COOH(ads) on Ir(211) with an initial EtCp coverage of 1.6 per nm², cell cross-section 1.82 nm^2 | rev-vdW-DF2 | Bader charge on the adsorbate (net): -0.42 e | work function shift upon adsorption: -0.12 eV | highest adsorbate normal-mode frequency (harmonic approximation): 3500 cm^-1
chd adsorbed on Ru(0001) precovered with 1.3 cod per nm², 1.59 nm² cell, chd: 1,3-cyclohexadiene, cod: 1,5-cyclooctadiene | rev-vdW-DF2 (remark: an adsorbed state may be short-lived) | Bader charge on the adsorbate (net): -0.43 e | work function shift upon adsorption: -0.32 eV | highest adsorbate normal-mode frequency (harmonic approximation): 3034 cm^-1
H adatom on Rh(211) with 2.2 MeCp per nm² preadsorbed, cell cross-section 1.78 nm^2 | rev-vdW-DF2 | Bader charge on the adsorbate (net): -0.16 e | work function shift upon adsorption: 0.01 eV | highest adsorbate normal-mode frequency (harmonic approximation): 1313 cm^-1
H adatom on Si-terminated RhSi(011) (MnP type, b < a < c setting) with 8.2 I nm⁻² preadsorbed, cell cross-section 1.58 nm^2 | rev-vdW-DF2 | Bader charge on the adsorbate (net): -0.06 e | work function shift upon adsorption: -0.02 eV | highest adsorbate normal-mode frequency (harmonic approximation): 1947 cm^-1
AlH(CH$_{3}$)$_{2}$ on Al-terminated RuAl(100) with 13.0 F atoms per nm² preadsorbed, cell cross-section 1.07 nm^2 | rev-vdW-DF2 (remark: the surface itself rearranges) | Bader charge on the adsorbate (net): 0.14 e | work function shift upon adsorption: -0.66 eV | highest adsorbate normal-mode frequency (harmonic approximation): 3056 cm^-1
SiI$_{2}$OC(CH$_{3}$)(CHC(CH$_{3}$)(O)) on CoSi$_{2}$(110) terminated by both Co and Si | rev-vdW-DF2 | Bader charge on the adsorbate (net): -1.44 e | ΔΦ (after minus before adsorption) at one adsorbate per 1.62 nm²: -0.15 eV | highest adsorbate normal-mode frequency (harmonic approximation): 3045 cm^-1
AlI$_{3}$ adsorbed at 6.6 I nm⁻² precoverage on the Al-terminated γ-TiAl(110) surface, cell cross-section 1.37 nm^2 | rev-vdW-DF2 (remark: the surface itself rearranges; the layer rearranges into a higher form than its reference, and a lower one may exist; an adsorbed state may be short-lived; may include a further rebuilding of the surface) | Bader charge on the adsorbate (net): -1.02 e | work function shift upon adsorption: 0.08 eV | highest adsorbate normal-mode frequency (harmonic approximation): 305 cm^-1
MoF6 adsorbed on Mo(321) precovered with 10.8 O per nm², 1.11 nm² cell | rev-vdW-DF2 (remark: the layer rearranges into a higher form than its reference, and a lower one may exist; it may split as it lands) | Bader charge on the adsorbate (net): -1.37 e | work function shift upon adsorption: 0.97 eV | highest adsorbate normal-mode frequency (harmonic approximation): 681 cm^-1